formula & symmetry & case & method & remark & result & measured \\
\hline
Ag$_{3}$PdSn$_{4}$ & P2/m & - & GGA-PBEsol & - & heat of formation -0.15 eV atom⁻¹ & - \\
Hf$_{2}$IrSi$_{4}$Ti & Pm & -0.75% axial strain in the [010] direction & r²SCAN & - & average DOS within approximately ±0.2 eV of the Fermi level 0.402 states/eV per atom; strain energy 0.443 meV/atom; uniaxial stress (tension positive) -1.274 GPa & - \\
hafnium germanate & P-42$_{1}$m & - & r²SCAN & - & C$_{13}$ 158.8 GPa; C$_{33}$ 503.9 GPa; C$_{44}$ 123.3 GPa; Poisson's ratio ν$_{H}$ in the Hill approximation 0.274; aggregate compressional wave velocity V$_{P}$ 7.027 km s⁻¹; polycrystalline transverse sound velocity 3.920 km s⁻¹ & - \\
Nb$_{2}$W$_{3}$ & Fmmm & -1.5% isotropic strain within the (001) plane & AM05 & - & average volume per atom 16.1 A^3/atom & - \\
O$_{2}$SnZn & P4/nmm & - & rev-vdW-DF2 & - & heat of formation -1.30 eV atom⁻¹ & - \\
yttrium sesquioxide & R-3c & +1.5% isotropic strain within the (0001) plane & HSE06@PBE & - & theoretical band-gap energy 5.89 eV & unstrained Y2O3 (Ia-3): band gap 5.6 eV (approximate) \\
BiGe$_{2}$LiO$_{6}$ & P4/mmm & - & SevenNet-0 (machine-learned potential) & - & K$_{0}$ 168 GPa & - \\
HfO$_{6}$Pb$_{2}$Zr & Fm-3m & - & GGA-PBE & - & hole conductivity effective mass (directional harmonic mean) 0.456 mₑ & - \\
lanthanum cobaltate & R-3c & - & HSEsol & - & max. atomic spin moment m$_{s}$ 1.991 Bohr magnetons & - \\
demicheleite-(Cl) (BiSCl) & Pnma & +4.5% uniaxial strain along [001] & PBE+D3(BJ) & - & longest S–neighbour distance in the first coordination sphere 2.713 Å; mean strain normal to the load axis -1.476 % & - \\
Ca$_{3}$SeSi & Imma & -3% isotropic strain within the (001) plane & r²SCAN & - & hole conductivity effective mass (directional harmonic mean) 0.645 mₑ; strain energy 8.189 meV/atom; average in-plane stress (tensile positive) -1.479 GPa & - \\
B$_{6}$GaP$_{7}$ & R3m & - & MACE-MPA-0 (machine-learned potential) & - & K$_{0}$ 131 GPa & - \\
zinc-blende hafnium(IV) carbide & - & +1.2% axial strain in the [111] direction & GGA-PBEsol & - & length of lattice vector a 5.001 Å; ρ 10.12 g/cc; mean nearest-neighbour (NN) spacing 2.163 Å; distance from hafnium to the closest atom in its first coordination shell 2.163 Å; longest Hf–neighbour distance in the first coordination sphere 2.172 Å; mean strain normal to the load axis -0.417 % & unstrained HfC (cubic, Fm-3m): density 12.7 g/cm³ \\
BiAsSTe2 & - & sheet & HSE06@PBE & doubtful & electron affinity (EA) 4.04 eV & - \\
SeSnTe & P-3m1 & - & LDA & - & heat of formation -0.12 eV atom⁻¹ & - \\
KLaHf2O6 & Amm2 & - & GGA-PBE & - & average volume per atom 14.1 A^3/atom & - \\